First-principles data

InGaZnO4 (amorphous, low density, 4.75 g/cm³), In atom (bonded to 5 O and 1 H; to 6 O without the defect; 2.03 Å from the defect) at an O vacancy holding one H (charge +1; as H on metal; the missing O was bonded to 3 In; nearest metals In at 2.0 Å, In at 2.2 Å, In at 2.3 Å, Ga at 3.2 Å and Zn at 3.6 Å); LAK on r2SCAN geometries (remark: such values missed their lab check, which had only other elements; a learned potential made the glass); nuclear quadrupole interaction constant C_Q(¹¹⁵In): 204 MHz